DFT results

Q: What does PBEsol ΔSCF on r2SCAN+rVV10 geometries give for an N atom (in N2; bonded to N) of reacted N2O (split into N2 (on Ni) and O (on Al and Ni)) on clean (110) surface of NiAl (coverage 1.08 per nm²) (remark: its lab check passed, but had no case like this; other products may be lower)?
A: The N 1s BE (vs. E_F, one-point calibration to experiment) is 399.27 eV.

Task: estimate the r2SCAN ΔSCF on r2SCAN+rVV10 geometries result for an N atom (in C6H16NSi; bonded to 2 C and Si, and to Si of the surface) of reacted SiH3(NiPr2) (split into C6H16NSi (on Co and Si) and H (on Co and Si)) on bare CoSi2(111), ending in a Si-Co-Si trilayer (coverage 0.91 per nm²) (remark: its lab check passed, but had no case like this; other products may be lower).
Answer: N 1s BE (vs. E_F, one-point calibration to experiment) 398.37 eV

Task: estimate the RPBE ΔSCF on r2SCAN+rVV10 geometries result for an N atom (in CH3N; bonded to C, and to 3 Ru of the surface) of the adsorbed product of the step NMe2* → NMe* + CH3* (earlier: NMe2 is adsorbed alone) on bare Ru(0001) (coverage 0.99 per nm²) (remark: its lab check passed, but had no case like this; the product may have lower forms).
Answer: N 1s BE (vs. E_F, one-point calibration to experiment) 397.86 eV

Q: What does PBEsol ΔSCF on r2SCAN+rVV10 geometries give for an N atom (bonded to 2 C and Zr; one of 2 alike) of intact adsorbed ZrCp(NMe2)3 on non-crystalline Si₃N₄ functionalized with NH₂ at 4.3 groups/nm² and NH at 4.3 groups/nm² (coverage 0.86 per nm²) (remark: its lab check passed, but had no case like this; one small patch, and a learned potential made the glass; the surface is metastable, as it has a lower form; partly dissociated, with a bond stretched by over 18%; a bond of the surface opens)?
A: The N 1s XPS peak position on a binding-energy scale zeroed at the adsorbate-free surface's vacuum level and calibrated with one measured line is 402.49 eV and the XPS chemical shift of N 1s from the substrate component is 1.32 eV.